FeCm4OS6 (P63mc)
functional: DFT (r2SCAN)
formation energy per atom: -2.1 eV/atom